Computed values

Mg8Ga2Sn [C2/m] | r2SCAN meta-GGA | unscreened Drude ħω_p 5.33 eV | smallest principal Drude plasma energy ħω_p 5.19 eV | lowest plasmon frequency 12.25 eV | −Re(ε)/Im(ε) at a wavelength of 633 nm 0.41 | total solar absorptance of an opaque surface 29 % | light transmittance τ_v of a 10 nm layer 10 %
Ca4Mg3Ir2 [C2/m] | r2SCAN meta-GGA | unscreened Drude ħω_p 3.21 eV | smallest principal Drude plasma energy ħω_p 2.69 eV | lowest plasmon frequency 8.96 eV | −Re(ε)/Im(ε) at a wavelength of 633 nm 0.53 | total solar absorptance of an opaque surface 41 % | light transmittance τ_v of a 10 nm layer 42 %
BaNi2Zn [Pmma] | r2SCAN meta-GGA | unscreened Drude ħω_p 3.37 eV | smallest principal Drude plasma energy ħω_p 2.17 eV | lowest plasmon frequency 10.22 eV | −Re(ε)/Im(ε) at a wavelength of 633 nm 0.07 | total solar absorptance of an opaque surface 45 % | light transmittance τ_v of a 10 nm layer 30 %
La6As2Te3S [C2/m] | r2SCAN+rVV10 | unscreened Drude ħω_p 2.58 eV | smallest principal Drude plasma energy ħω_p 2.13 eV | lowest plasmon frequency 1.59 eV | width of the transparency window above the plasmon 0.00 eV | total solar absorptance of an opaque surface 60 % | light transmittance τ_v of a 10 nm layer 67 %
Ag2MgInTe4 [I-4] | r2SCAN+rVV10 | unscreened Drude ħω_p 2.48 eV | lowest plasmon frequency 12.72 eV | total solar absorptance of an opaque surface 74 % | light transmittance τ_v of a 10 nm layer 70 % | bandwidth of hyperbolic dispersion 0.00 eV | mean ε2 over 800–2500 nm (interband only, no Drude term) 4.8
RaHg4 [I4/mmm] | r2SCAN meta-GGA | unscreened Drude ħω_p 4.29 eV | smallest principal Drude plasma energy ħω_p 3.89 eV | lowest plasmon frequency 6.61 eV | −Re(ε)/Im(ε) at a wavelength of 633 nm 0.47 | total solar absorptance of an opaque surface 37 % | light transmittance τ_v of a 10 nm layer 27 %
SrCu4Ag [F-43m] | r2SCAN meta-GGA | unscreened Drude ħω_p 4.59 eV | lowest plasmon frequency 9.40 eV | −Re(ε)/Im(ε) at a wavelength of 633 nm 0.54 | total solar absorptance of an opaque surface 34 % | light transmittance τ_v of a 10 nm layer 33 % | mean ε2 over 800–2500 nm (interband only, no Drude term) 36
Ti3Ta3N [Fd-3m] | r2SCAN meta-GGA | unscreened Drude ħω_p 2.04 eV | lowest plasmon frequency 20.34 eV | total solar absorptance of an opaque surface 37 % | light transmittance τ_v of a 10 nm layer 17 % | mean ε2 over 800–2500 nm (interband only, no Drude term) 57
Nb3BAs [Cmcm] | r2SCAN meta-GGA | unscreened Drude ħω_p 3.76 eV | smallest principal Drude plasma energy ħω_p 3.53 eV | lowest plasmon frequency 21.03 eV | total solar absorptance of an opaque surface 43 % | light transmittance τ_v of a 10 nm layer 22 % | bandwidth of hyperbolic dispersion 0.00 eV
MgAu2Zn [Fm-3m] | r2SCAN meta-GGA | unscreened Drude ħω_p 8.82 eV | −Re(ε)/Im(ε) at a wavelength of 633 nm 0.69 | total solar absorptance of an opaque surface 17 % | light transmittance τ_v of a 10 nm layer 17 % | mean ε2 over 800–2500 nm (interband only, no Drude term) 26
Pd5AuSb [P4/mmm] | r2SCAN meta-GGA | unscreened Drude ħω_p 5.86 eV | smallest principal Drude plasma energy ħω_p 5.59 eV | lowest plasmon frequency 22.29 eV | −Re(ε)/Im(ε) at a wavelength of 633 nm 0.45 | total solar absorptance of an opaque surface 35 % | light transmittance τ_v of a 10 nm layer 28 %
Mg4WRh5 [P4/mmm] | r2SCAN meta-GGA | unscreened Drude ħω_p 5.13 eV | smallest principal Drude plasma energy ħω_p 3.65 eV | lowest plasmon frequency 14.36 eV | −Re(ε)/Im(ε) at a wavelength of 633 nm 0.37 | total solar absorptance of an opaque surface 36 % | light transmittance τ_v of a 10 nm layer 28 %
PdAg4Sn [C2/m] | r2SCAN meta-GGA | unscreened Drude ħω_p 6.39 eV | smallest principal Drude plasma energy ħω_p 6.09 eV | −Re(ε)/Im(ε) at a wavelength of 633 nm 1.1 | total solar absorptance of an opaque surface 27 % | light transmittance τ_v of a 10 nm layer 36 % | bandwidth of hyperbolic dispersion 0.00 eV
Ag3In2Ga [Cmcm] | r2SCAN meta-GGA | unscreened Drude ħω_p 7.30 eV | smallest principal Drude plasma energy ħω_p 7.17 eV | lowest plasmon frequency 10.07 eV | −Re(ε)/Im(ε) at a wavelength of 633 nm 1.3 | total solar absorptance of an opaque surface 20 % | light transmittance τ_v of a 10 nm layer 22 %
RbRhIrSb2 [I-4m2] | r2SCAN+rVV10 | unscreened Drude ħω_p 3.15 eV | smallest principal Drude plasma energy ħω_p 1.87 eV | lowest plasmon frequency 11.90 eV | total solar absorptance of an opaque surface 59 % | light transmittance τ_v of a 10 nm layer 28 % | bandwidth of hyperbolic dispersion 0.00 eV
CrMnFeAl [R3m] | r2SCAN meta-GGA | unscreened Drude ħω_p 2.09 eV | smallest principal Drude plasma energy ħω_p 0.89 eV | lowest plasmon frequency 17.01 eV | total solar absorptance of an opaque surface 43 % | light transmittance τ_v of a 10 nm layer 18 % | bandwidth of hyperbolic dispersion 0.00 eV
Pt2AuB [R3m] | r2SCAN meta-GGA | unscreened Drude ħω_p 5.21 eV | smallest principal Drude plasma energy ħω_p 4.40 eV | lowest plasmon frequency 21.11 eV | −Re(ε)/Im(ε) at a wavelength of 633 nm 0.11 | total solar absorptance of an opaque surface 41 % | light transmittance τ_v of a 10 nm layer 25 %
Zr2CuGeSi3 [Cmcm] | r2SCAN meta-GGA | unscreened Drude ħω_p 3.48 eV | smallest principal Drude plasma energy ħω_p 2.17 eV | lowest plasmon frequency 18.03 eV | total solar absorptance of an opaque surface 44 % | light transmittance τ_v of a 10 nm layer 18 % | bandwidth of hyperbolic dispersion 0.00 eV
Sr3Rh2Bi4 [C2/m] | r2SCAN+rVV10 | unscreened Drude ħω_p 2.35 eV | smallest principal Drude plasma energy ħω_p 1.21 eV | lowest plasmon frequency 11.16 eV | total solar absorptance of an opaque surface 50 % | light transmittance τ_v of a 10 nm layer 37 % | bandwidth of hyperbolic dispersion 0.00 eV
LaY2Pd9 [R-3m] | r2SCAN meta-GGA | unscreened Drude ħω_p 3.01 eV | smallest principal Drude plasma energy ħω_p 2.66 eV | lowest plasmon frequency 9.20 eV | −Re(ε)/Im(ε) at a wavelength of 633 nm 0.10 | total solar absorptance of an opaque surface 41 % | light transmittance τ_v of a 10 nm layer 21 %
V2Mo3 [R-3m] | r2SCAN meta-GGA | unscreened Drude ħω_p 6.31 eV | smallest principal Drude plasma energy ħω_p 5.97 eV | lowest plasmon frequency 11.13 eV | −Re(ε)/Im(ε) at a wavelength of 633 nm 0.06 | total solar absorptance of an opaque surface 34 % | light transmittance τ_v of a 10 nm layer 14 %
Hf2VPtN [P4/mmm] | r2SCAN meta-GGA | unscreened Drude ħω_p 3.06 eV | smallest principal Drude plasma energy ħω_p 1.21 eV | lowest plasmon frequency 10.72 eV | total solar absorptance of an opaque surface 49 % | light transmittance τ_v of a 10 nm layer 24 % | bandwidth of hyperbolic dispersion 0.09 eV
Ba3Au4In4 [Immm] | r2SCAN meta-GGA | unscreened Drude ħω_p 3.92 eV | smallest principal Drude plasma energy ħω_p 3.28 eV | lowest plasmon frequency 9.02 eV | −Re(ε)/Im(ε) at a wavelength of 633 nm 0.85 | total solar absorptance of an opaque surface 37 % | light transmittance τ_v of a 10 nm layer 43 %
MgAu6Al5 [Cmmm] | r2SCAN meta-GGA | unscreened Drude ħω_p 7.65 eV | smallest principal Drude plasma energy ħω_p 7.49 eV | lowest plasmon frequency 15.90 eV | −Re(ε)/Im(ε) at a wavelength of 633 nm 1.4 | total solar absorptance of an opaque surface 16 % | light transmittance τ_v of a 10 nm layer 16 %